At the an optimally tuned hybrid (PBE-based) level, rhombohedral rubidium indium oxide RbInO2 in R-3m shows a tuned share of exact exchange at short range of 21.6 % and a spread of the Wannier function that it's tuned on of 1.36 Å².

At the r²SCAN level, tetragonal lithium thallium bismuth telluride Li7TlBi2Te in I4mm shows an energy of formation of -0.67 eV/atom.

According to a test of r²SCAN+U's magnetic order (no splitting calculated), monoclinic FeTiSiO5 in C2/c has a mean altermagnetic splitting in HSE06 of 0.000 eV.

At the r²SCAN level, trigonal cesium indium bromide Cs2In3Br9 in P-3m1 shows an energy of formation of -1.29 eV/atom.

At the r²SCAN level, tetragonal bismuth copper chloride BiCuCl4 in I4_1/a shows a volume of 23.3 Å³/atom.

At the HSE06 level, monoclinic erbium orthoniobate (ErNbO4) in C2/c (remark: 4f levels left out) shows a calculated least direct gap of 5.45 eV.

According to r²SCAN+rVV10, trigonal rubidium neodymium scandium selenide Rb2NdScSe4 in P-3m1 (remark: 4f levels left out) has a calculated least direct gap of 2.43 eV.

According to G0W0 with the Bethe-Salpeter equation (from r²SCAN), tetragonal rubidium calcium bromide Rb3Ca2Br7 in I4/mmm (remark: estimated for the indirect exciton, with the direct one at 6.42 eV) has a calculated optical gap by G0W0 and the Bethe-Salpeter equation of 6.18 eV.

At the r²SCAN+U+rVV10 level, MnZrI6 in P-31c shows an energy of formation of -0.98 eV/atom.

According to r²SCAN, triclinic potassium sodium molybdenum oxide KNaMoO4 in P1 has a density of 3.24 g/cm³ and a cohesive energy of 4.95 eV/atom.

At the r²SCAN level, monoclinic Ca-Y-Ir compound Ca6YIr2 in C2/c shows a volume of 30.9 Å³/atom.

According to r²SCAN, monoclinic Mn2(NH3)S2 in P2_1/m has a density of 2.63 g/cm³, an energy above competing phases of 13 meV/atom and a cohesive energy of 3.74 eV/atom.